Calculated properties

compound, space group, case, functional, remark, result
gas-phase ligand exchange Cu(P(CH3)3)(acac) + SiH2Cl2 → Cu(P(CH3)3)Cl + SiH2ClOC(CH3)(CHC(CH3)(O)), -, acac: acetylacetonate, transition-state theory with Eckart tunneling on ωB97M-V//ωB97X-D3(BJ), "not checked against measurements; overstated, as the saddle lies below the reactants", "log10 of the rate constant in cm³ molecule⁻¹ s⁻¹ (100 °C, high-pressure limit) -17.5; log10 of the rate constant in cm³ molecule⁻¹ s⁻¹ (200 °C, high-pressure limit) -17.3; log10 of the rate constant in cm³ molecule⁻¹ s⁻¹ (300 °C, high-pressure limit) -17.1; log10 of the rate constant in cm³ molecule⁻¹ s⁻¹ (400 °C, high-pressure limit) -17.0"
bare (010) face of beta-Ga2O3, -, "surface O atom (bonded to 2 Ga, and to Si of the adsorbate; 0.2 Å below the adsorbate-free surface's top heavy atom; one of 2 alike) beside reacted SiH3(NiPr2) (split into C6H16NSi (on Ga and O) and H (on Ga)), θ = 0.73 nm⁻²", PBEsol ΔSCF on r2SCAN+rVV10 geometries, "its lab check passed, but had no case like this; the surface is metastable, as it has a lower form; other products may be lower", "core-level O 1s binding energy (from the vacuum level of the adsorbate-free surface, calibrated to one measured line) 537.50 eV; core-level O 1s binding-energy shift (relative to the substrate's own line) 1.08 eV"
an O vacancy near the interface of amorphous HfO2 on amorphous SiO2 (model 2), -, "5.4 Å into the amorphous HfO2 from interface 1, total charge 0, reaction: among the atoms of the O vacancy + H2, a step that breaks Hf-H, Hf-H, Hf-H and Hf-O and forms Hf-H, Hf-H, Hf-O, Hf-H and Hf-O", HISS + transition-state theory with a kT/h prefactor, one path at one site in one model; a more direct path may be much lower; not checked against measurements, log10 of the zero-point-corrected forward rate per second (at 125 °C) -2.8; log10 of the zero-point-corrected forward rate per second (at 400 °C) 3.9; log10 of the zero-point-corrected reverse rate per second (at 125 °C) -2.1; log10 of the zero-point-corrected reverse rate per second (at 400 °C) 4.2
"hydroxylated α-cristobalite SiO2(101) (single silanols, 4.9 OH/nm²)", -, "band of the umbrella of CH3 bonded to Si (3 modes per cell) at the reacting site before the step O-SiMe3* + AlCl3 → O-AlCl2* + SiMe3Cl (earlier: SiMe3(NMe2) binds at O-H and loses NMe2 as HNMe2), supercell cross-section 1.6 nm²", r2SCAN+rVV10, such values missed their lab check in r2SCAN+rVV10, harmonic wavenumber of the band's lowest mode 1268 cm-1; harmonic wavenumber of the band's highest mode 1279 cm-1
amorphous In-Ga-Zn oxide (In:Ga:Zn = 2:1:1), -, "O atom (bonded to 4 In; 3.37 Å from the defect) at an O vacancy (charge +2; the missing O was bonded to 1 In, 2 Ga and 1 Zn; nearest metals In at 1.9 Å, Ga at 2.2 Å, Zn at 2.2 Å, Ga at 2.3 Å and Zn at 2.9 Å)", HSE06 on r2SCAN geometries, "such values missed their lab check; a learned potential made the glass; the sign means little, as η is near 1", quadrupole coupling C_Q of ¹⁷O -1.84 MHz
adsorbate-free Ir (111) facet, -, "surface Ir atom (bonded to H and 9 Ir, and to C and B of the adsorbate; 0.1 Å above the adsorbate-free surface's top heavy atom; one of 3 alike) beside intact adsorbed BMe3, θ = 0.98 nm⁻²", PBEsol ΔSCF on r2SCAN+rVV10 geometries, "its lab check passed, but had no case like this; at best metastable, as a reacted form is lower", "core-level Ir 4f7/2 binding energy (from the Fermi level, calibrated to one measured line) 60.64 eV; core-level Ir 4f7/2 binding-energy shift (relative to the substrate's own line) -0.17 eV"
AlN (aluminium nitride), -, "Ge_Al–Li_Al center, charge +1, spin 1, about C1 symmetry, nucleus: Al with 4 N at 1.87 to 1.89 Å, 1.89 Å from the atom with the most spin, mean of 2 alike", HSE06, the ground state is unsure, quadrupole coupling eQVzz/h of ²⁷Al 4.27 MHz; field-gradient asymmetry η 0.55; net spin on the atom (in its Voronoi cell) -0.001 electrons; net s spin on the atom (in its PAW sphere) -0.003 electrons; net p spin on the atom (in its PAW sphere) -0.005 electrons; net d spin on the atom (in its PAW sphere) 0.004 electrons
amorphous Ga-Zn oxide (Ga:Zn = 1:5), -, "O atom (bonded to 1 Ga and 2 Zn; 2.73 Å from the defect) at interstitial H (charge +1; as a hydroxyl; nearest metals Zn at 2.5 Å, Ga at 2.5 Å, Zn at 2.5 Å, Zn at 2.6 Å and Zn at 2.7 Å)", LAK on r2SCAN geometries, such values missed their lab check; a learned potential made the glass, quadrupole coupling C_Q of ¹⁷O 4.78 MHz
antipolar o-ZrO2 (Pbca) with 6.25% La cation substitution compensated by 1.56% vacancies on the O sublattice, -, "epitaxially strained to the (111) plane of the polar phase at -3% biaxial strain, in its own lowest-energy orientation, single Zr30La2O63 SQS", HSE06 on r2SCAN+rVV10 geometries, not checked against measurements, calculated band gap (counting any defect levels) 4.80 eV
polar orthorhombic hafnium dioxide, Pca21, "F_O–F_O center, charge -1, spin 1/2, on the O site with 3 Hf at a mean 2.10 Å and the O site with 4 Hf at a mean 2.18 Å, about C1 symmetry, nucleus: Hf with 6 O at 2.07 to 2.42 Å, with the most spin", r2SCAN on HSE06 geometries, this charge is never the stable one; the electron may be partly the host's own, net spin on the atom (in its Voronoi cell) 0.198 electrons
amorphous gallium-zinc oxide (1:1 Ga:Zn), -, "Zn atom (with a share of the trapped electrons; neighbours O at 1.94 and 1.98 Å; nearest metal Zn at 2.58 Å; 2.56 Å from the defect) at an O vacancy holding one H (charge -1; as H on metal; the missing O was bonded to 1 Ga and 3 Zn; nearest metals Ga at 1.8 Å, Zn at 2.6 Å, Zn at 2.6 Å, Zn at 2.7 Å and Ga at 2.8 Å)", r2SCAN, "not checked against measurements; a learned potential made the glass; metals trap two of the electrons; includes a lasting rearrangement of the glass; without the cell's charged background, about 0.2 eV higher per unit of positive charge; with the core hole its sign may differ", initial-state Zn 1s binding-energy shift (relative to its element's mean in the defect-free film) 1.27 eV; initial-state Zn 1s binding-energy shift (relative to the same atom without the defect) 1.02 eV
ZrO2 (polar orthorhombic Pca2₁) doped with Er on 6.25% of the cation sublattice and charge-balanced by vacancies on 1.56% of O sites, -, "(001) layer under equibiaxial strain of 0%, one Zr30Er2O63 special quasi-random cell, domain-wall-free polarization reversal through the tetragonal phase", HSE06 on r2SCAN+rVV10 geometries, 4f levels left out, calculated band gap (at the transition state) 5.22 eV